In diffusion along the Cu(111)/β-Si3N4(0001) coincidence interface, periodic interface cell with 9:1 surface cells, 0° between the lattices, Si3N4 strain -0.3% × -0.3% by r2SCAN meta-GGA (remark: this method missed its lab check; an idealized interface) => Em(In_Cu–V_Cu) along [-101] 1.44 eV, Em(In_Cu–V_Cu) along [1-21] 1.44 eV, diffusion barrier of the In interstitial or interstitialcy along [-101] 1.99 eV, diffusion barrier of the In interstitial or interstitialcy along [1-21] 1.99 eV